Calculated properties

When an In atom (bonded to 5 O; to 6 O without the defect; 2.68 Å from the defect) at an O vacancy (charge +2; the missing O was bonded to 4 In; nearest metals In at 2.4 Å, In at 2.4 Å, In at 2.6 Å, In at 2.7 Å and In at 3.6 Å) in non-crystalline In-Zn oxide of metal composition In:Zn = 5:1 is calculated with DFT-r2SCAN (remark: such values missed their lab check, which had only other elements; a learned potential made the glass), the quadrupole coupling C_Q of ¹¹⁵In is 319 MHz and the field-gradient asymmetry η is 0.67.

We ran r2SCAN on HSE06 geometries on a zinc–nickel defect pair (Zn(Si)–Ni(i)) in diamond cubic silicon (charge -1, spin 1/2, about Cs symmetry, nucleus: Ni with 5 Si at 2.30 to 2.34 Å and 1 Zn at 2.38 Å, part of the defect and with the most spin) and found that its net spin on the atom (in its Voronoi cell) is 0.234 electrons.

We ran r2SCAN-D4/SMD//B3LYP-D4 on the aqueous cleavage of the Si-O bond of SiF-O at a corner of the prism Si6O9, on the edge between its two triangles, whose other corners bear H (a cluster model of SiO2) by acid hydrolysis with H3O⁺ (extra explicit waters: 3, etchant: 1 M, mechanism: associative) (remark: this method missed its lab check; the change with temperature is unreliable; a structure keeps a stray imaginary mode; probably too high, as the hydronium must stay beside the bond) and found that its log10 of the Eyring rate per bond in s⁻¹ (80 °C, 1 mol/L of etchant) is -3.9 and its log10 of the Eyring rate per bond in s⁻¹ (160 °C, 1 mol/L of etchant) is -2.7.

We ran DFT-r2SCAN on a carbon–fluorine defect pair (C(O)–F(O)) in bixbyite indium oxide [Ia-3, no. 206] (charge +1, C1 symmetry, local vibrational mode: the 2nd highest of 3) (remark: its lab check passed, but had no case like this; may lie within the host's longitudinal optical band) and found that its isotope shift of the harmonic wavenumber (¹³C in place of ¹²C at the defect's C) is -8.0 cm-1.

When AlCl3F* dissociation to AlCl3* + F* on the RuAl(110) surface exposing both Al and Ru is calculated with harmonic transition-state theory on r2SCAN+rVV10//rev-vdW-DF2 (remark: the same calculation in rev-vdW-DF2 missed its lab check on barriers; DFT didn't follow the whole path; the slab's lower magnetic state isn't used), the log10 of the forward rate constant in s⁻¹ (200 °C) is 4.5, the log10 of the forward rate constant in s⁻¹ (300 °C) is 6.0, the log10 of the forward rate constant in s⁻¹ (400 °C) is 7.0 and the log10 of the backward rate constant in s⁻¹ (300 °C, per site at unit coverages) is 7.4.

When a Zn atom (bonded to 4 O; 3.49 Å from the defect) at an O vacancy holding one H (charge -1; as H on metal; the missing O was bonded to 1 In and 2 Ga; nearest metals Ga at 1.9 Å, Ga at 2.0 Å, In at 2.3 Å, In at 3.0 Å and Zn at 3.5 Å) in a-InGaZnO (In:Ga:Zn = 2:1:1) is calculated with DFT-r2SCAN (remark: not checked against measurements; a learned potential made the glass; it may ionize in a larger cell; metals trap two of the electrons, and in HSE06 such forms are almost never as stable as charge +1; without the cell's charged background, about 0.2 eV higher per unit of positive charge; with the core hole its sign may differ), the initial-state Zn 1s binding-energy shift (relative to its element's mean in the defect-free film) is 0.02 eV and the initial-state Zn 1s binding-energy shift (relative to the same atom without the defect) is -0.30 eV.

We ran DFT-r2SCAN on a lanthanum–titanium defect pair (La(Hf)–Ti(Hf)) in HZO (HfZrO4) [Pc, no. 7] (polar orthorhombic phase, alternating Hf/Zr (001) layers, charge state -1) (remark: such values missed their lab check, which had only other elements) and found that its initial-state Zr 3d binding-energy shift from the perfect crystal (one atom 3.4 Å from the defect's centre) is -0.47 eV.

When Si on Ga's site with added H near the interface of pseudomorphic Al0.25Ga0.75N on GaN(0001) (in the GaN, 3.6 Å away from interface 1 with Al0.25Ga0.75N, gallium face (0001)) is calculated with TASK (remark: one site in one model; the passivant doesn't stay bonded at the defect; the same calculation in HSE06 missed its lab check), the transition level above valence band of GaN (+2/0) is 1.95 eV.